* substrate-free film comprising 5 (111) cation planes of the cubic HfO$_2$ crystal (P$\bar{4}$3m), adsorbate density 2 H$_2$O/44 Å² on each face: one-shot HSE06 on r²SCAN+rVV10 orbitals and geometries (remark: not checked against measurements; the film left that phase as it relaxed, and what it became depends on the search) surface excess energy per unit area relative to the parent crystal and gaseous H$_2$O at 0 K, averaged over both sides 0.064 J/m², formation energy relative to monoclinic P21/c bulk and gas-phase H$_2$O at 0 K 202.6 meV per cation
* a free-standing (101) film of 8 cation layers cut from polar orthorhombic (Pca21) Hf0.5Zr0.5O2, polar axis c, Hf and Zr in alternate planes, with 3 H2O taken up on each face per 37 Å² cell: PBEsol on r²SCAN+rVV10 geometries (remark: not checked against measurements; includes the effect of the field from its faces' net charge; it may have no barrier to the lower form; only metastable) surface excess energy per unit area relative to the parent crystal and gaseous H$_2$O at 0 K, averaged over both sides 0.001 J/m², formation energy relative to monoclinic P21/c bulk and gas-phase H$_2$O at 0 K 55.6 meV per cation
* isolated slab with 3 metal-atom layers built from bulk ferroelectric Pca21 ZrO$_2$ in the (101) orientation, c as the polar axis, unpassivated, surface polarity assigned as cleaved: r²SCAN on r²SCAN+rVV10 geometries (remark: not checked against measurements; the film left that phase as it relaxed, and what it became depends on the search) slab energy in excess of the bulk crystal divided by the total area of both surfaces 1.571 J/m², energy difference E − E$_m$ (m: bulk monoclinic P21/c phase) 1261.7 meV per cation, vacuum level (VL) offset of the +P face with respect to the −P face 0.00 eV